Calculated properties

TaCp adsorbed on Si-terminated TaSi2(10-12) precovered with 15.7 Si per nm², 1.53 nm² cell by rev-vdW-DF2 (remark: the layer has a lower arrangement that the search missed; the layer is metastable) -> minimum adsorbate–surface Ta–Si distance 2.58 angstrom, longest Ta-C bond length in the adsorbate 2.43 angstrom, maximum C-C bond length within the adsorbate 1.43 angstrom